Simulation summary

r2SCAN gives PtPd$_{4}$Ba in Cmmm, No. 65 an interband contribution to ε$_{2}$ at 3 eV of 11 and an interband contribution to ε$_{2}$ at 5 eV of 5.6.